Computed values

Task: estimate the PBE result for barium aluminum niobate (Ba$_{2}$AlNbO$_{6}$) (P4/mmm) (remark: doubtful).
Answer: average high-frequency dielectric constant 5.263 and n$_{avg}$ (long-wavelength limit, mean over directions) 2.294